Ag2GeTeS2 (Imm2); HSE06; calculated bandgap: 0.97 eV
AuFe₇(110) surface (Im3̄m, no. 229); r²SCAN; surface energy: 2.05 J m⁻²
RuGe53 (F-43m); r²SCAN; bulk modulus K: 72 GPa
AgZnGaS3 (I-42d); r²SCAN; volumetric mass density: 4.51 g/cm3; decomposition energy (negative if stable): 17 meV per atom; atomization energy per atom: 3.39 eV atom⁻¹
Th2S3-type O₃Ti₂; r²SCAN+U; volumetric mass density: 5.17 g/cm3; decomposition energy (negative if stable): 63 meV per atom [experiment: O3Ti2 (corundum, R-3c): density = 4.49 g/cm³]
chalcopyrite AgInS₂ (I4̄2d, no. 122); QSGW; QSGW direct band gap: 2.05 eV [experiment: band gap = 1.87 eV (tetragonal chalcopyrite)]
LiN₁₆Nb₁₅ (Fmm2, no. 42); r²SCAN; calculated bandgap: 0.00 eV
O3-NaO₂Sc; r²SCAN; shear modulus G: 80 GPa; elastic modulus: 194 GPa
Cd6SiTe8 (F-43m); r²SCAN+rVV10; shear modulus G: 13 GPa; elastic modulus: 33 GPa
Ge₃La₂MgRh₄(103) surface (P4̄m2, no. 115); r²SCAN; surface energy: 1.28 J m⁻²
Nb₄NiSi (P4/mcc, no. 124); r²SCAN; total magnetic moment per atom: 0.00 Bohr magnetons per atom
NaCl-type HoTe, spin-restricted; r²SCAN+rVV10; heat of formation: -1.50 eV atom⁻¹